Computed values

compound & space group & system & theory & remark & result \\
\hline
barium copper chromium fluoride (BaCuCrF$_{6}$) & No. 5 & - & DFT (PBEsol) & - & onset of strong absorption (10 per μm) 6.037 eV; reflectance at 589 nm 5.730 %; refractive index at 589 nm 1.623; extinction coefficient at 589 nm 0.078; refractive index at 193 nm 2.077; extinction coefficient at 193 nm 0.425 \\
zirconium aluminum carbide (Zr$_{3}$AlC) & No. 221 & -0.5% biaxial strain in the (001) plane & PET-OMat-S (machine-learned potential) & - & energy relative to the unstrained cell 0.820 meV/atom; mean in-plane stress, positive in tension -1.412 GPa \\
aluminum gallium oxide (Al$_{3}$GaO$_{4}$) & No. 5 & - & MS2 & doubtful & mean electron mass 0.91 m_e \\
cesium cadmium zinc germanide (Cs$_{4}$CdZnGe$_{2}$) & No. 12 & - & MACE-MPA-0 (machine-learned potential) & - & lowest optical phonon at the zone centre (negative if imaginary) 26.55 cm⁻¹ \\
Ca$_{6}$SbP$_{5}$ & No. 157 & - & B3PW91 & - & calculated band gap 1.32 eV \\
LaNiO$_{6}$I & No. 149 & - & HISS & - & calculated band gap 5.37 eV \\
Ni$_{12}$AlAgCu$_{2}$ intermetallic & No. 2 & +3% biaxial strain in the (010) plane & MACE-MPA-0 (machine-learned potential) & - & volume 11.8 Å³/atom \\
Ba4AsTe2Br & I4/mmm & - & hybrid DFT (HSE06) & - & volume 41.5 Å³/atom \\